crystal & symmetry & case & method & remark & result \\
\hline
diamond cubic elemental silicon & Fd-3m & substitutional zinc neighboring a carbon interstitial defect, net magnetization 0 μB (q = 0), 1 μB (q = -1), metastable geometry for q = 0 & DD-r2SCAN & the same atoms are lower as another defect; such values missed their lab check & vertical emission energy if radiative (electron capture at charge 0) 0.57 eV; vertical photoionization energy (electron release from charge -1) 0.70 eV; vertical emission energy if radiative (hole capture at charge -1) 0.45 eV; vertical photoionization energy (hole release from charge 0) 0.57 eV \\
zircon-type hafnium orthosilicate & - & manganese incorporated on the hafnium sublattice, total magnetic moment 4 μB for q = +1 and 3 μB for q = 0 & r2SCAN meta-GGA & the spin is unsure; such energies were too low in their lab check & vertical emission energy if radiative (electron capture at charge +1) 5.28 eV; vertical photoionization energy (hole release from charge +1) 0.71 eV \\
c-indium sesquioxide & - & titanium incorporated on the indium sublattice neighboring an indium monovacancy, In sites with 6 O ligands, mean bond length 2.18 Å, and 6 O ligands, mean bond length 2.19 Å, net spin moment 2 μB when the charge is +2 and 1 μB when it is +1 & DD-r2SCAN & the same atoms are lower as another defect; the host also self-traps holes; such values missed their lab check & vertical emission energy if radiative (hole capture at charge +1) 0.07 eV; vertical photoionization energy (hole release from charge +2) 2.29 eV \\
zinc-blende gallium(III) phosphide & F-43m & silver incorporated on the gallium sublattice, total magnetic moment 1 μB for q = -1 and 0 μB for q = -2 & DD-r2SCAN & such values missed their lab check & vertical emission energy if radiative (electron capture at charge -1) 1.33 eV; vertical photoionization energy (electron release from charge -2) 1.58 eV; vertical emission energy if radiative (hole capture at charge -2) 0.77 eV; vertical photoionization energy (hole release from charge -1) 1.03 eV \\
β-gallia & - & magnesium incorporated on the gallium sublattice neighboring a gallium monovacancy, on a 4-coordinated Ga (⟨Ga–O⟩ = 1.84 Å) and a 6-coordinated Ga (⟨Ga–O⟩ = 2.00 Å), M = 1 μB (q = +1) and 2 μB (q = 0), metastable structure at q = +1, 0 & HISS & the same atoms are lower as another defect; may be a broken-symmetry spin state; one charge is never the lowest (negative U); the pair isn't bound at some charges; such values missed their lab check & vertical emission energy if radiative (electron capture at charge +1) 2.25 eV; vertical photoionization energy (electron release from charge 0) 5.02 eV \\
quartz (silicon dioxide) & P3_221 & aluminum incorporated on the silicon sublattice neighboring germanium incorporated on the silicon sublattice, total magnetic moment 1 μB for q = 0 and 0 μB for q = -1 & DD-r2SCAN & such values missed their lab check & vertical emission energy if radiative (electron capture at charge 0) 5.75 eV; vertical photoionization energy (electron release from charge -1) 8.95 eV; vertical emission energy if radiative (hole capture at charge -1) 1.63 eV; vertical photoionization energy (hole release from charge 0) 4.83 eV \\
4H-SiC & P63mc & Fe on Si's site, on the hexagonal site of Si, net spin 5 μB at charge -1 and 4 μB at charge -2 & DD-r2SCAN & such values missed their lab check & vertical emission energy if radiative (electron capture at charge -1) 0.12 eV; vertical photoionization energy (electron release from charge -2) 0.65 eV; vertical emission energy if radiative (hole capture at charge -2) 2.85 eV; vertical photoionization energy (hole release from charge -1) 3.38 eV \\
cubic diamond (carbon) & - & lattice vacancy neighboring a lattice vacancy, total magnetic moment 1 μB for q = +1 and 2 μB for q = 0 & r2SCAN meta-GGA & the spin is unsure; such energies were too low in their lab check & vertical emission energy if radiative (electron capture at charge +1) 3.59 eV; vertical photoionization energy (electron release from charge 0) 3.82 eV; vertical emission energy if radiative (hole capture at charge 0) 0.54 eV; vertical photoionization energy (hole release from charge +1) 0.77 eV \\